compound & space group & functional & result \\
\hline
TiFeGe & P6̄2m, no. 189 & r²SCAN & resistivity times mean free path along worst axis 35.1 ×10⁻¹⁶ Ω m² \\
CaBi₃ & P1̄, no. 2 & r2SCAN+rVV10 & interband ε2 (3 eV) 14; interband ε2 (5 eV) 6.1 \\
MgHf2Pd3 & P-3m1 & r²SCAN & nearest neighbours (Hf–Pd) 2.76 Å; nearest neighbours (Mg–Pd) 2.76 Å \\
YRhGaAl₄ & P4/mmm, no. 123 & r²SCAN & states at the Fermi level per eV per atom of its element (Y 4d) 0.40; states at the Fermi level per eV per atom of its element (Rh 4d) 0.22; states at the Fermi level per eV per atom of its element (Ga 4s) 0.007; states at the Fermi level per eV per atom of its element (Ga 4p) 0.18; states at the Fermi level per eV per atom of its element (Al 3p) 0.19 \\
Cs2RbYF6 & P-1 & r²SCAN & calculated band gap 7.2 eV \\
Ba₄SnSbO & Cmcm, no. 63 & r2SCAN+rVV10 & net moment 0.1 μB per atom \\
CeCuF5 & C2/c & HSE06 & calculated least direct gap 4.11 eV \\
Mg₃Cu₈Ge & R3m, no. 160 & r²SCAN & elastic constant (C11) 172 GPa; elastic constant (C12) 81.3 GPa; elastic constant (C13) 74.6 GPa; elastic constant (C33) 183 GPa; elastic constant (C44) 31.5 GPa; elastic constant (C14) -8.6 GPa \\
LiBiF6 & R-3 & r²SCAN & gap slope with pressure -11.7 meV/GPa; calculated gap slope with log volume 0.21 eV; calculated least direct gap slope with log volume -0.17 eV; hydrostatic bulk modulus 18.1 GPa \\
La₅Rh₂Bi & I4/mcm, no. 140 & r²SCAN & mean Bader charge (La) 1.11 e; mean Bader charge (Rh) -1.90 e; mean Bader charge (Bi) -1.73 e \\
TiW₇ & Im3̄m, no. 229 & r²SCAN & states at the Fermi level 0.31 per eV per atom \\
K₇N₁₂Cl & R3̄, no. 148 & r²SCAN & field gradient Vzz (Cl) -1.13 ×10²¹ V/m²; field gradient's asymmetry (Cl) 0.00; quadrupole coupling size (Cl) 2.24 MHz; highest NQR line (Cl) 1.12 MHz \\
CaSF & Cmce, no. 64 & r²SCAN & electron density of states mass 9.1 m_e; effective density of conduction states at 300 K 6.9e+20 per cm³; distance to the next conduction band 0.00 eV; hole mass 0.64 m_e; hole density of states mass 1.5 m_e; effective density of valence states at 300 K 4.7e+19 per cm³ \\
RbNiPS4 & I4/mcm & r2SCAN+SOC & valence spin splitting 0.00 meV; valence spin splitting coefficient α 0.00 eV Å; conduction spin splitting 0.00 meV; conduction spin splitting coefficient α 0.00 eV Å \\
Ba₂YO₃Br & P4/nmm, no. 129 & r2SCAN shifted to the HSE06 gap & refractive index at 589 nm (across c) 1.92; refractive index at 589 nm (along c) 1.96 \\
Zr₆VRh₅ & Immm, no. 71 & r²SCAN & mean Bader basin volume (Zr) 14.1 Å³; mean Bader basin volume (V) 15.3 Å³; mean Bader basin volume (Rh) 22.9 Å³ \\
Co₃Ni₄ & I4/mmm, no. 139 & r²SCAN & mean Bader charge (Co) 0.11 e; mean Bader charge (Ni) -0.08 e \\
GdAmV₂O₈ & I4̄m2, no. 119 & r²SCAN & volume 14 Å³ per atom \\
TiCoPdGa & F4̄3m, no. 216 & r²SCAN & wavelength (dip in reflectance) 700 nm; reflectance (dip in reflectance) 45 % \\
Au₄In₂Sn & R3̄m, no. 166 & r²SCAN & volume 22 Å³ per atom \\
Y₄ScTe₅ & I4/mmm, no. 139 & r2SCAN+rVV10 & permittivity at 633 nm (ε1) -0.09; permittivity at 633 nm (ε2) 3.6 \\
NdCrAsO & P4/nmm, no. 129 & r²SCAN & largest spin moment within a sphere without 4f moments 3.04 μB \\
YFePt₆ & P4/mmm, no. 123 & r²SCAN & site moments (Fe) 3.65 μB \\
HfZrPd2Ag2In2 & P-4m2 & r²SCAN & electrons per atom (filled shells, Hf 5d) 3.0; band centre from the Fermi level (filled shells, Hf 5d) -2.55 eV; electrons per atom (filled shells, Zr 4d) 3.0; band centre from the Fermi level (filled shells, Zr 4d) -2.24 eV; electrons per atom (filled shells, Pd 4d) 9.3; band centre from the Fermi level (filled shells, Pd 4d) -3.41 eV \\